Simulation summary

Calculations on an ordered monolayer of the carboxylic acid C7H6O2 (R-COOH → RCOO* + ½ H2, R = phenyl) on pristine (111) facet of Cu (5.21 molecules per nm², 2 per cell) with BEEF-vdW on rev-vdW-DF2 geometries (remark: not checked against measurements) yield a reaction energy per molecule (from the uncoated surface and the gas, negative if favourable) of -0.39 eV and a work function of the uncoated surface of 4.99 eV.